Calculations on the point defect Cd_{Ca} in CaMn2PAs (P3m1) (substituted fraction x = 1/6) with r²SCAN (remark: doubtful: it relaxed to a cell whose proportions differ from the given one's by over 8%) yield a DOS within ~0.4 eV of EF of 0.369 states/eV per atom, a spin polarization near EF of 3.60 %, a M_tot per cell of 55.34 μB and a maximum atom-resolved spin moment of 4.203 μB.

Calculations on Mn substituting for Mo (site 2 of 2) in Mo3CrN4 (P-6m2) (1 in 12) with GGA-PBE yield a DOS within ~0.4 eV of EF of 0.547 states/eV per atom, a spin polarization near EF of 1.48 %, a M_tot per cell of 2.408 μB and a maximum atom-resolved spin moment of 2.329 μB.

Calculations on R8 Ge with GFN1-xTB (tight binding) yield a DOS within ~0.4 eV of EF of 0.146 states/eV per atom.

Calculations on HfTaTi2O8 (Cmm2) with GGA-PBE (remark: doubtful) yield a DOS within ~0.4 eV of EF of 0.329 states/eV per atom and a spin polarization near EF of 67.09 %.

Calculations on the point defect Lu_{La} in LaMn2Li3 (P6/mmm) (substituted fraction x = 1/6) with GGA-PBEsol yield a DOS within ~0.4 eV of EF of 0.823 states/eV per atom, a spin polarization near EF of 1.95 %, a M_tot per cell of 0.101 μB and a maximum atom-resolved spin moment of 3.340 μB.

With GGA-PBE, we obtain for ZrTiSi2 (Pmn21) a DOS within ~0.4 eV of EF of 0.382 states/eV per atom.

Calculations on PdNi7Ge4Si4 (Pm) with r²SCAN yield a DOS within ~0.4 eV of EF of 0.292 states/eV per atom.

With GGA-PBEsol, we obtain for 2H-LaBr2 (remark: doubtful) a DOS within ~0.4 eV of EF of 0.871 states/eV per atom.

Calculations on the point defect Nb_{Al} in L21 TiAlRu2 (x_Nb = 12.5%) with BLYP (remark: doubtful) yield a DOS within ~0.4 eV of EF of 0.565 states/eV per atom.

With GGA-PBE, we obtain for the point defect Cl_{B} in ZrTaB2 (R-3m) (x_Cl = 12.5%) a DOS within ~0.4 eV of EF of 0.318 states/eV per atom.

With r²SCAN, we obtain for HfTi3N4 (Cmmm) a DOS within ~0.4 eV of EF of 0.409 states/eV per atom.

With GGA-PBE, we obtain for the point defect Ga_{Cu}^{0} in BaCuGaP2 (I-4m2) (25 atoms/cell) (remark: doubtful) a DOS within ~0.4 eV of EF of 0.205 states/eV per atom.

Calculations on Hf3TiC4 (Cmmm) with r²SCAN yield a DOS within ~0.4 eV of EF of 0.128 states/eV per atom.

With r2SCAN+D3(BJ), we obtain for Sb substituting for Ge (next to 4 Ge) in Ge3C (P-3m1) (1 in 24) a DOS within ~0.4 eV of EF of 0.161 states/eV per atom.

With RPBE, we obtain for TiCoSi (Pnma) a DOS within ~0.4 eV of EF of 0.781 states/eV per atom.

Calculations on Ni3AgAl4 (Cmmm) with GGA-PBEsol yield a DOS within ~0.4 eV of EF of 0.326 states/eV per atom.

Calculations on the point defect As_{S} in HfSTe (P3m1) (substituted fraction x = 1/9) with PBE+D3(BJ) yield a DOS within ~0.4 eV of EF of 0.195 states/eV per atom.

With GGA-PBE, we obtain for the point defect V_{Si}^{0} (8-fold site) in PdNiSi2 (P21/m) (32 atoms/cell) a DOS within ~0.4 eV of EF of 0.306 states/eV per atom.

With LDA, we obtain for V2InC (P63/mmc) (with +1.5% equibiaxial strain parallel to (0001) in the ordered crystal's frame) a DOS within ~0.4 eV of EF of 0.704 states/eV per atom.

With r²SCAN, we obtain for a neutral Nb vacancy (site 1 of 3) in NbSiC2 (P3m1) (48-atom cell) a DOS within ~0.4 eV of EF of 0.322 states/eV per atom.

Calculations on Hf3Zr2N5 (Immm) with AM05 yield a DOS within ~0.4 eV of EF of 0.298 states/eV per atom.

Calculations on the point defect Sb_{Si} (site 3 of 4) in Pt3PdSi4 (Pm) (substituted fraction x = 1/16) with optB88-vdW yield a DOS within ~0.4 eV of EF of 0.276 states/eV per atom.

Calculations on the point defect V_{Al}^{0} in Al (Fm-3m) (36 atoms/cell) with AM05 yield a DOS within ~0.4 eV of EF of 0.413 states/eV per atom.

Calculations on IrPt2PdSi4 (Pm) (with +2% equibiaxial strain parallel to (001) in the ordered crystal's frame) with GGA-PBE yield a DOS within ~0.4 eV of EF of 0.241 states/eV per atom.